Calculated properties

gaseous Mo(EtCp)(CO), name: carbonyl(ethylcyclopentadienyl)molybdenum by B2GP-PLYP-D3(BJ)//ωB97X-D3(BJ) (remark: this method's mean absolute error is over its lab check's limit; spin-contaminated) -> adiabatic ionization energy 6.29 eV
wurtzite-type Ga0.75Sc0.25N containing O at 12.5% of anion sites and charge-balancing cation vacancies at 4.17% of cation sites, stress-free, Ga34Sc12N42O6 SQS supercell, one configuration, monodomain by LDA (remark: the same calculation in r2SCAN+rVV10 missed its lab check) -> piezoelectric constant d33 9.9 pm/V, piezoelectric constant d31 -3.7 pm/V, piezoelectric constant d15 -3.5 pm/V, piezoelectric constant d33,f of a clamped film (along c) 6.54 pm/V
H-atom loss on electron ionization of gaseous SiH(NH2)3 (products: Si(NH2)3⁺ + H + 2 e⁻) by B2GP-PLYP-D3(BJ)//ωB97X-D3(BJ) (remark: not checked against measurements) -> thermochemical threshold energy at 0 K 9.27 eV
vacuum-separated HfO2 (110) slab containing 5 cation layers and constructed from the monoclinic structure (space group P21/c), before adsorption by r²SCAN+rVV10 (remark: the same calculation in HSE06 missed its lab check; the k-mesh can miss a band edge) -> ionisation energy (from the bulk band edge, face with the higher vacuum level) 6.25 eV, ionisation energy (from the bulk band edge, face with the lower vacuum level) 6.22 eV
clean Cu(100), ordered monolayer of the thiol C12H26S (R-SH → RS* + ½ H2, R = dodecyl), coverage 3.94 molecules nm⁻², 1 per surface cell by rev-vdW-DF2 (remark: this kind of calculation missed its lab check; without the metal adatoms that real thiolates bind; such tilts were far too large) -> tilt of the tails from the surface normal 47 degrees
polar orthorhombic (space group No. 29) HfO2 co-substituted with Y (6.25% of cation sites) and Si (3.12% of cation sites) plus compensating O-site vacancies (1.56% of O sites), relaxed lattice parameters and positions (zero stress), one Hf29Y2SiO63 SQS, no configurational averaging by r²SCAN+rVV10 -> effective coordination number of O 3.2, mean bond length of O 2.099 Å
the gas-phase reaction Si(iPr)(NMe2)3 → SiH(NMe2)3 + propene by CCSD(T)//PBE0-D3(BJ) (remark: not checked against measurements) -> activation enthalpy at 298 K (one step) 357.1 kJ/mol
gaseous Ir(NMe2), name: (dimethylamido)iridium by ωB97M-V//ωB97X-D3(BJ) (remark: a ground state's spin is unsure) -> change in the cation's energy on relaxing from the neutral's geometry -0.11 eV
adsorbate-free Y2O3(111) (bixbyite), reaction Y(hfac)* + Hhfac(g) → Y(hfac)2* + H* (on O) at a top Y atom (originally bonded to 5 O), 1.94 nm^2 surface supercell by ωB97M-V//r²SCAN+rVV10 (remark: not checked against measurements; a state may be metastable) -> reaction energy of the ligand's uptake -2.33 eV
ethanethiol on the bare GaN(10-10) surface, molecular adsorption, coverage 1.01 nm⁻² by r²SCAN+rVV10 (remark: at best metastable, as a reacted form is lower in r2SCAN+rVV10) -> net Bader charge on the adsorbate 0.13 e, vacuum level shift on adsorption -0.96 eV
the gas-phase ion-pair formation e⁻ + ZnHPh → ZnPh⁺ + H⁻ + e⁻ by ωB97M-V//ωB97X-D3(BJ) (remark: not checked against measurements) -> thermochemical threshold energy at 0 K 9.74 eV
the gas-phase dissociative ionization e⁻ + CoCl(CO)2 → Co(CO)2 + Cl⁺ + 2 e⁻ by CCSD(T)//ωB97X-D3(BJ) (remark: not checked against measurements) -> thermochemical threshold energy at 0 K 16.57 eV
AlAs, F in an interstitial position, at the lowest point of the migration energy curve by PBEsol (remark: not checked against measurements) -> lowest principal value of the elastic dipole (positive if it expands the crystal) (charge -1, Fermi level at the valence band top) 0.1 eV, middle principal value of the elastic dipole (positive if it expands the crystal) (charge -1, Fermi level at the valence band top) 2.0 eV, highest principal value of the elastic dipole (positive if it expands the crystal) (charge -1, Fermi level at the valence band top) 2.9 eV
gaseous AlMe(OAc)⁺, singlet, cation of: (acetato)(methyl)aluminium by ωB97X-D3(BJ) -> Hirshfeld charge on the Al atom 0.92 e, Hirshfeld charge on the methyl ligand 0.01 e, Hirshfeld charge on the acetato ligand 0.07 e
α-cristobalite SiO2(101) surface with a single-silanol density of 4.9 nm⁻², reaction O-Si(nPr)Cl2* + H2O → O-SiCl2(OH)* + C3H8 (co-reactant's ligand exchange; following O-H* + Si(nPr)Cl3 → O-Si(nPr)Cl2* + HCl; the grafted Si is bonded to one O of the surface), periodic surface cell, 1.63 nm² by transition-state theory on ωB97M-V//r²SCAN+rVV10 with a CCSD(T) cluster correction (remark: r2SCAN+rVV10 missed its lab check on barriers; a higher saddle may lie on the way) -> log10 of the rate of crossing the barrier in s⁻¹ (from the gas at 1 Torr, per free site, 100 °C) -22.7, log10 of the rate of crossing the barrier in s⁻¹ (from the gas at 1 Torr, per free site, 200 °C) -17.6, log10 of the rate of crossing the barrier in s⁻¹ (from the gas at 1 Torr, per free site, 300 °C) -14.3, log10 of the rate of crossing the barrier in s⁻¹ (from the gas at 1 Torr, per free site, 400 °C) -12.0, log10 of the rate constant of crossing the barrier in s⁻¹ (from the adsorbed state, 100 °C) -20.3, log10 of the rate constant of crossing the barrier in s⁻¹ (from the adsorbed state, 200 °C) -13.6
erbium-doped Hf0.5Zr0.5O2, monoclinic P21/c polymorph, 6.25% cation-site substitution, 1.56% of O sites vacant as compensation, relaxed lattice parameters and positions (zero stress), one Hf15Zr15Er2O63 SQS, no configurational averaging by LDA (remark: not checked against measurements) -> mean optical permittivity 5.05
neutral Rh atom interacting with a neutral In atom in vacuum, vs. Ecm, classical scattering on the repulsive part of V(r), lowest state found by scalar-relativistic ωB97M-V (remark: not checked against measurements) -> momentum-transfer cross section (at 100 eV) 5.24 Å², momentum-transfer cross section (at 300 eV) 3.37 Å², momentum-transfer cross section (at 1000 eV) 1.88 Å², momentum-transfer cross section (at 3000 eV) 1.04 Å²
amorphous In-Ga-Zn oxide (In:Ga:Zn = 3:1:1), 18 non-hydroxyl O atoms (those within 4 Å of the defect) at an O vacancy holding two H (charge +2; as one H on metal and a hydroxyl; the missing O was bonded to 3 In; nearest metals In at 1.8 Å, In at 2.5 Å, In at 2.7 Å, Zn at 3.3 Å and In at 3.5 Å) by r2SCAN (remark: not checked against measurements; a learned potential made the glass; without the cell's charged background, about 0.2 eV higher per unit of positive charge) -> mean initial-state O 1s binding-energy shift (relative to the same atoms without the defect) -0.04 eV
adsorbate-free Si(001)-(2×1), reaction SiCl2(g) → SiCl2* (addition to dangling bonds; the Si atom bridges the two sites) at neighbouring atoms of two dimers in one row (bare Si and bare Si), periodic surface cell, 2.36 nm² by r²SCAN+rVV10 (remark: not checked against measurements; a state with two lone dangling bonds may have a lower, spin-polarized form) -> reaction energy (from the separated reactants to the product) -2.80 eV
an isolated pair of neutral S and Zn atoms, lowest electronic state found, spin-unrestricted by scalar-relativistic r²SCAN -> expectation value of S² (0.2 Å apart) 2.00, expectation value of S² (0.25 Å apart) 2.00, expectation value of S² (0.3 Å apart) 2.01, expectation value of S² (0.35 Å apart) 2.01, expectation value of S² (0.4 Å apart) 2.01, expectation value of S² (0.45 Å apart) 2.00
amorphous InGaZnO4 (cooled at 3 K/ps), Ga atom (bonded to 4 O; to 5 O without the defect; 3.88 Å from the defect) at an O vacancy holding two H (charge +2; as one H on metal and a hydroxyl; the missing O was bonded to 2 In and 1 Ga; nearest metals Ga at 1.9 Å, In at 2.0 Å, In at 2.3 Å, Ga at 3.3 Å and Zn at 3.6 Å) by r2SCAN (remark: not checked against measurements; a learned potential made the glass; without the cell's charged background, about 0.2 eV higher per unit of positive charge; with the core hole its sign may differ) -> initial-state Ga 1s binding-energy shift (relative to its element's mean in the defect-free film) 0.29 eV, initial-state Ga 1s binding-energy shift (relative to the same atom without the defect) -0.03 eV
SiGe oxide etching by OH⁻(aq) (cluster Ge(OH)3-OSiH3, Ge-O bond broken), associative pathway, 3 additional explicit waters, etchant concentration 1 mol/L by LC-ωPBE-D3(BJ)/SMD//B3LYP-D4 (remark: this method missed its lab check) -> Gibbs energy barrier at 25 °C (largest rise from the reactants or any minimum reached first) 30.4 kJ/mol, log10 of the Eyring rate per bond in s⁻¹ (25 °C, 1 mol/L of etchant) 7.5
an isolated pair of neutral Na and Mg atoms, lowest electronic state found, relative to the separate atoms by scalar-relativistic Hartree-Fock (remark: not checked against measurements) -> interaction energy (2.4 Å apart) 1.054 eV, interaction energy (2.6 Å apart) 0.622 eV, interaction energy (2.8 Å apart) 0.351 eV, interaction energy (3 Å apart) 0.191 eV
the 180° domain wall on (100) in polar orthorhombic (Pca21) ZrO2, with the tetragonal pattern kept and the polar layers shifted by half a cell, strained across the polar axis by -1.5% along a and 0% along b by HSE06 on r²SCAN+rVV10 geometries (remark: not checked against measurements) -> wall energy 339.2 mJ/m²
rutile-type TiO2–ZrO2 superlattice with (100) interfaces, alternating 3 and 3 cation layers, zero stress, space group P2, axes of the ideal rutile cell by r²SCAN+rVV10 (remark: this method missed its lab check; the cell is polar, so this may be a frozen ferroelectric's response; undoped rutile TiO2 comes out much too soft) -> soft-mode frequency along a 169 cm-1, soft-mode frequency along b 189 cm-1, soft-mode frequency along c 274 cm-1, soft-mode share of the ionic permittivity along a 0.15, soft-mode share of the ionic permittivity along b 0.70, soft-mode share of the ionic permittivity along c 0.51
the reaction Al(CH3)Cl2* → Al(CH3)Cl* + Cl* on Rh(111) by harmonic transition-state theory on r²SCAN+rVV10//rev-vdW-DF2 (remark: the same calculation in rev-vdW-DF2 missed its lab check on barriers; the slab's lower magnetic state isn't used) -> log10 of the forward rate constant in s⁻¹ (200 °C) 11.9, log10 of the forward rate constant in s⁻¹ (300 °C) 12.0, log10 of the forward rate constant in s⁻¹ (400 °C) 12.1, log10 of the backward rate constant in s⁻¹ (300 °C, per site at unit coverages) 9.9, log10 of the reaction probability per collision from the gas (300 °C) 0.0
In/Nb co-substituted Pca2₁ ZrO2 (In on 6.25% of cation sites, Nb on 6.25% of cation sites), cell relaxed to zero stress, single Zr28In2Nb2O64 SQS, all units switched together via the tetragonal structure by LDA (remark: not checked against measurements) -> switching barrier 36.8 meV per formula unit, energy of the reversed state relative to the start, with the dopants left in place -0.9 meV per formula unit, spontaneous polarization (half the charge switched along c) 56.5 μC/cm²
Co substitutional at the Mo site of freestanding single-layer 2H-MoSe2 by dielectric-dependent range-separated hybrid r²SCAN (remark: the defect holds the carrier little better than the perfect sheet does; such values missed their lab check) -> transition level above valence band (-1/-2) 2.32 eV, transition level below conduction band (-1/-2) 0.12 eV, transition level relative to the vacuum level (-1/-2) -3.67 eV
antipolar o-Hf0.5Zr0.5O2 (Pbca) containing 12.5% La and 6.25% Ce on a cation basis plus compensating V_O on 3.12% of the O sublattice, relaxed lattice parameters and positions (zero stress), one Hf13Zr13La4Ce2O62 SQS, no configurational averaging by PBEsol (remark: not checked against measurements; the antipolar phase is strongly distorted) -> shortest edge of the pseudocubic cell 5.142 Å, middle edge of the pseudocubic cell 5.168 Å, longest edge of the pseudocubic cell 5.258 Å
interfacial Cl at coincident Ir(111)/Ti(0001), interfacial solute density of one atom per 1.02 nm², 16:13 surface cells in coincidence at 13.9°, titanium layer strained by 2.7% and 2.7% by r2SCAN (remark: this method missed its lab check; an idealized interface, with no sites tried inside the Ti; the interface's composition is only metastable; a lower structure may exist; a lower, rearranged form isn't counted; the conductor would break within itself first) -> Rice-Wang change in the work of separation per solute atom (negative if embrittling) (solute on the Ir fracture surface) -4.14 eV, change in the work of separation per area (solute on the Ir fracture surface) -0.65 J/m²
cubic AlNi [Pm-3m], Ni-site Sn by r2SCAN -> relaxation volume (216-site supercell) 15.3 Å³, distance from the defect atom to the nearest Al atom 2.68 Å, Bader charge of the Sn defect atom -1.24 e
gaseous FeCp, name: (cyclopentadienyl)iron by B2GP-PLYP-D3(BJ)//ωB97X-D3(BJ) (remark: this method's mean absolute error is over its lab check's limit; a ground state's spin is unsure) -> adiabatic ionization energy 6.67 eV